Q: What does transition-state theory on r2SCAN+rVV10 give for the reaction [C7H5O2]* + Ru(tmm)(CO)3 → [C7H5O2]Ru(tmm)(CO)2* + CO (Ru(tmm)(CO)3 = tricarbonyl(trimethylenemethane)ruthenium) at a full inhibitor layer of benzoic acid (bound by PhCOOH → C7H5O2* + ½ H2; 5.6 per nm²) on clean TiN(100) (surface cell area 1.78 nm², p = 10 Pa) (remark: not checked against measurements; a structure isn't fully relaxed; from a constrained structure, not a true saddle; its electronic state is in doubt; other bonds change too; with estimated vibrations)?
A: The log10 of the pre-exponential factor for the reaction from the adsorbed state in s⁻¹ at 250 °C is 11.3 and the log10 of the rate constant from the adsorbed state in s⁻¹ at 250 °C is -140.3.

Q: What does rev-vdW-DF2//r2SCAN+rVV10 give for the reaction [C4H9S]* + MoCl5 → Cl* + [C4H9S]MoCl4 at a full inhibitor layer of butanethiol (bound by BuSH → C4H9S* + ½ H2; 6.1 per nm²) on bare W(110) (1.48 nm² cell) (remark: not checked against measurements; other bonds change too)?
A: The reaction energy before product desorption, relative to the separated reactants is 0.16 eV.

Q: What does HSE06-D3(BJ)//r2SCAN+rVV10 give for the reaction [C4H9S]* + MoO2Cl2 → Cl* + [C4H9S]MoO2Cl at a full inhibitor layer of butanethiol (bound by BuSH + F* → C4H9S* + HF; 4.2 per nm²) on a-HfO2 (F coverage: 6.7 nm⁻²) (surface cell area 1.19 nm²) (remark: not checked against measurements; one patch of a glass that a learned potential made; the slab has a lower form)?
A: The reaction energy before product desorption, relative to the separated reactants is -1.03 eV and the reaction energy from the separated reactants to the separated products is 0.48 eV.

Q: What does transition-state theory on rev-vdW-DF2//r2SCAN+rVV10 give for (cyclopentadienyl)tris(dimethylamido)hafnium adsorbed on a full inhibitor layer of CF3COOH (bound by CF3COOH + OH* → C2O2F3* + H2O; 3.4 per nm²), less one molecule per cell, on a-SiO2 (4.1 OH/nm²) (surface cell area 1.45 nm²) (remark: not checked against measurements; one patch of a glass that a learned potential made; the slab has a lower form; with estimated vibrations)?
A: The base-10 logarithm of the rate constant for desorption of the intact molecule in s⁻¹ at 150 °C is 12.6.

Task: estimate the transition-state theory on optB88-vdW//r2SCAN+rVV10 result for the reaction [C5H14NSi]* + Hf(OtBu)4 → OtBu* + [C5H14NSi]Hf(OtBu)3* (Hf(OtBu)4 = tetrakis(tert-butoxo)hafnium) at a full inhibitor layer of (dimethylamino)trimethylsilane (bound by SiMe3(NMe2) → SiC5H14N* + ½ H2; 1.9 per nm²) on bare Ru(0001) (1.57 nm² cell, gas at 10 Pa) (remark: not checked against measurements; a structure isn't fully relaxed; from a constrained structure, not a true saddle; with estimated vibrations).
Answer: log10 of the rate constant from the adsorbed state in s⁻¹ at 250 °C -13.1

Q: What does transition-state theory on r2SCAN+rVV10 give for the reaction N-H* + HfCl4 → N-HfCl3* + HCl at a full inhibitor layer of (3-aminopropyl)triethoxysilane (bound by APTES → SiC9H22NO3* + H*; 1.7 per nm²), less one molecule per cell, on amorphous Si3N4 surface with 4.3 NH2 nm⁻² and 4.3 NH nm⁻² (surface cell area 1.16 nm², p = 10 Pa) (remark: not checked against measurements; an unconfirmed saddle; its edge-sharing tetrahedra may be unusually reactive; one patch of a glass that a learned potential made; the separated products may be too high; the slab has a lower form; with estimated vibrations)?
A: The log10 of the site-normalized net reaction rate in s⁻¹ at 150 °C, with competing channels neglected is 0.1, the log10 of the site-normalized net reaction rate in s⁻¹ at 250 °C, with competing channels neglected is 3.2 and the log10 of the site-normalized net reaction rate in s⁻¹ at 350 °C, with competing channels neglected is 4.1.

Task: estimate the r2SCAN+rVV10 result for the reaction [C4H3S]* + HfCp(NMe2)3 → NMe2* + [C4H3S]Hf(C5H5)(NMe2)2* (HfCp(NMe2)3 = (cyclopentadienyl)tris(dimethylamido)hafnium) at a full inhibitor layer of thiophene (bound by thiophene → C4H3S* + ½ H2; 4.7 per nm²) on pristine Cu(111) (surface cell area 1.48 nm²) (remark: not checked against measurements; a structure isn't fully relaxed; from a constrained structure, not a true saddle).
Answer: transition-state level, with the zero of energy at the separated reactants 3.39 eV and activation energy from the adsorbed state 4.08 eV

Task: estimate the transition-state theory on optB88-vdW//r2SCAN+rVV10 result for H2 adsorbed on Si(100)-(2×1), with one H on each dimer atom, carrying the product of Si-H* + Mo(NMe2)4 → Si-Mo(NMe2)3* + HNMe2 (surface cell area 1.18 nm², p = 10 Pa) (remark: not checked against measurements; the precursor's own reaction is doubtful).
Answer: log10 of the equilibrium fractional coverage by the intact molecule at 250 °C, ignoring reactions -9.6

Task: estimate the transition-state theory on ωB97M-V//r2SCAN+rVV10 result for the reaction O-H* + MoO2Cl2 → O-MoO2Cl* + HCl at a full inhibitor layer of (dimethylamino)dimethyl(octyl)silane (bound by SiMe2(nOct)(NMe2) + H* → SiC10H23* + C2H7N; 2.7 per nm²), less one molecule per cell, on a-Al2O3 (7.2 OH/nm²) (surface cell area 1.11 nm², p = 10 Pa) (remark: not checked against measurements; from a constrained structure, not a true saddle; one patch of a glass that a learned potential made; the separated products may be too high; the slab has a lower form; the top may be a constrained point on the way into the layer; with estimated vibrations).
Answer: log10 of the site-normalized net reaction rate in s⁻¹ at 250 °C, with competing channels neglected 1.8, log10 of the site-normalized net reaction rate in s⁻¹ at 400 °C, with competing channels neglected 1.3 and log10 of the site-normalized net reaction rate in s⁻¹ at 550 °C, with competing channels neglected 1.1

Q: What does transition-state theory on rev-vdW-DF2//r2SCAN+rVV10 give for the reaction Ta(NtBu)(NMe2)3 → C10H26N4Ta* + H* (by C-H scission; Ta(NtBu)(NMe2)3 = (tert-butylimido)tris(dimethylamido)tantalum) at a full inhibitor layer of butanethiol (bound by BuSH → C4H9S* + ½ H2; 5.9 per nm²), less one molecule per cell, on bare Mo(110) (1.54 nm² cell, gas at 10 Pa) (remark: not checked against measurements; from a constrained structure, not a true saddle; its electronic state is in doubt; the final products' energy is unknown; with estimated vibrations)?
A: The log10 of the site-normalized net reaction rate in s⁻¹ at 150 °C, with competing channels neglected is -42.8, the log10 of the site-normalized net reaction rate in s⁻¹ at 250 °C, with competing channels neglected is -35.9 and the log10 of the site-normalized net reaction rate in s⁻¹ at 350 °C, with competing channels neglected is -31.1.